Relaxed structures from a DFT study of NH2 adsorbed on bare NiO(100)

They can include metastable forms and reference structures, such as a clean host or a free molecule. Learned potentials proposed many of the starting structures, and made any amorphous part.

A slab (H2NNi48O48, net moment 1 μB), relaxed in r2SCAN+rVV10 with the first 32 atoms held:
99
Lattice="11.7369 0 0 0 11.7369 0 0 0 21" pbc="T T F"
O 1.479 1.464 5
O 4.413 1.464 5
O 7.348 1.464 5
O 10.282 1.464 5
Ni 0.016 2.931 5.016
Ni 2.951 2.931 5.016
Ni 5.885 2.931 5.016
Ni 8.819 2.931 5.016
O 1.479 4.398 5
O 4.413 4.398 5
O 7.348 4.398 5
O 10.282 4.398 5
Ni 0.016 5.865 5.016
Ni 2.951 5.865 5.016
Ni 5.885 5.865 5.016
Ni 8.819 5.865 5.016
O 1.479 7.332 5
O 4.413 7.332 5
O 7.348 7.332 5
O 10.282 7.332 5
Ni 0.016 8.799 5.016
Ni 2.951 8.799 5.016
Ni 5.885 8.799 5.016
Ni 8.819 8.799 5.016
O 1.479 10.266 5
O 4.413 10.266 5
O 7.348 10.266 5
O 10.282 10.266 5
Ni 0.016 11.733 5.016
Ni 2.951 11.733 5.016
Ni 5.885 11.733 5.016
Ni 8.819 11.733 5.016
Ni 1.467 10.263 7.049
O 2.934 0.001 7.055
Ni 1.464 1.464 7.056
Ni 4.399 1.463 7.058
Ni 7.333 1.464 7.058
Ni 10.266 1.464 7.058
O 2.932 2.931 7.058
O 5.866 2.931 7.059
O 8.799 2.931 7.059
O 11.733 2.93 7.059
Ni 1.463 4.398 7.057
Ni 4.399 4.399 7.057
Ni 7.333 4.397 7.058
Ni 10.266 4.397 7.058
O 2.929 5.86 7.055
O 5.867 5.863 7.054
O 8.799 5.864 7.059
O 11.731 5.863 7.056
Ni 1.47 7.338 7.065
Ni 4.389 7.34 7.056
Ni 7.331 7.332 7.056
Ni 10.267 7.331 7.058
O 2.921 8.805 7.109
O 5.869 8.801 7.057
O 8.799 8.799 7.058
O 11.728 8.797 7.054
Ni 4.39 10.258 7.068
Ni 7.332 10.267 7.057
Ni 10.267 10.266 7.056
O 5.867 11.734 7.057
O 8.8 11.734 7.059
O 11.731 11.735 7.053
Ni 5.851 0 9.097
O 1.446 1.46 9.115
O 4.382 1.467 9.119
O 7.32 1.465 9.119
O 10.252 1.462 9.119
Ni 2.912 2.929 9.099
Ni 5.846 2.93 9.1
Ni 8.78 2.93 9.101
Ni 11.714 2.929 9.1
O 1.45 4.39 9.119
O 4.387 4.401 9.116
O 7.317 4.398 9.119
O 10.249 4.395 9.119
Ni 2.909 5.862 9.092
Ni 5.849 5.862 9.092
Ni 8.78 5.864 9.101
Ni 11.711 5.861 9.098
O 1.427 7.305 9.114
O 4.399 7.314 9.078
O 7.314 7.329 9.116
O 10.248 7.334 9.119
Ni 5.851 8.801 9.093
Ni 8.782 8.799 9.099
Ni 11.72 8.797 9.09
O 1.428 10.29 9.067
O 4.409 10.287 9.119
O 7.324 10.264 9.119
O 10.256 10.268 9.115
Ni 2.912 11.73 9.091
Ni 8.782 11.733 9.1
Ni 11.713 11.734 9.091
Ni 2.935 8.784 9.311
N 2.864 8.858 11.155
H 2.243 8.31 11.742
H 3.381 9.525 11.719

A slab (H2NNi48O48, net moment 1 μB), relaxed in r2SCAN+rVV10 with the first 32 atoms held:
99
Lattice="11.7369 0 0 0 11.7369 0 0 0 21" pbc="T T F"
O 1.479 1.464 5
O 4.413 1.464 5
O 7.348 1.464 5
O 10.282 1.464 5
Ni 0.016 2.931 5.016
Ni 2.951 2.931 5.016
Ni 5.885 2.931 5.016
Ni 8.819 2.931 5.016
O 1.479 4.398 5
O 4.413 4.398 5
O 7.348 4.398 5
O 10.282 4.398 5
Ni 0.016 5.865 5.016
Ni 2.951 5.865 5.016
Ni 5.885 5.865 5.016
Ni 8.819 5.865 5.016
O 1.479 7.332 5
O 4.413 7.332 5
O 7.348 7.332 5
O 10.282 7.332 5
Ni 0.016 8.799 5.016
Ni 2.951 8.799 5.016
Ni 5.885 8.799 5.016
Ni 8.819 8.799 5.016
O 1.479 10.266 5
O 4.413 10.266 5
O 7.348 10.266 5
O 10.282 10.266 5
Ni 0.016 11.733 5.016
Ni 2.951 11.733 5.016
Ni 5.885 11.733 5.016
Ni 8.819 11.733 5.016
Ni 1.461 1.462 7.056
Ni 4.396 1.463 7.059
Ni 7.331 1.464 7.058
Ni 10.27 1.461 7.058
O 2.933 2.935 7.056
O 5.865 2.931 7.059
O 8.798 2.93 7.059
O 11.73 2.936 7.054
Ni 1.464 4.399 7.056
Ni 4.398 4.398 7.058
Ni 7.331 4.397 7.058
Ni 10.265 4.398 7.058
O 2.931 5.865 7.059
O 5.866 5.865 7.059
O 8.798 5.865 7.06
O 11.732 5.865 7.059
Ni 1.464 7.331 7.056
Ni 4.398 7.332 7.058
Ni 7.331 7.332 7.058
Ni 10.265 7.332 7.058
O 2.933 8.795 7.056
O 5.865 8.799 7.059
O 8.798 8.8 7.059
O 11.73 8.793 7.054
Ni 1.461 10.268 7.056
Ni 4.396 10.267 7.059
Ni 7.331 10.266 7.058
Ni 10.27 10.269 7.058
O 2.935 11.733 7.059
O 5.865 11.733 7.059
O 8.796 11.733 7.056
O 11.729 11.733 7.108
O 1.451 1.478 9.081
O 4.379 1.463 9.117
O 7.318 1.463 9.119
O 10.255 1.461 9.103
Ni 2.911 2.932 9.099
Ni 5.841 2.93 9.102
Ni 8.772 2.935 9.1
Ni 11.72 2.933 9.09
O 1.447 4.4 9.115
O 4.383 4.399 9.118
O 7.316 4.397 9.118
O 10.248 4.395 9.119
Ni 2.911 5.865 9.101
Ni 5.843 5.865 9.102
Ni 8.778 5.865 9.102
Ni 11.713 5.865 9.101
O 1.447 7.329 9.115
O 4.383 7.331 9.118
O 7.316 7.333 9.118
O 10.248 7.335 9.119
Ni 2.911 8.798 9.099
Ni 5.841 8.8 9.102
Ni 8.772 8.795 9.1
Ni 11.72 8.797 9.09
O 1.45 10.252 9.081
O 4.379 10.267 9.118
O 7.318 10.266 9.119
O 10.255 10.269 9.102
Ni 2.893 11.733 9.106
Ni 5.838 11.733 9.102
Ni 8.777 11.733 9.093
Ni 11.712 11.733 9.203
N 11.657 11.733 11.066
H 11.075 0.793 11.336
H 11.095 10.922 11.338
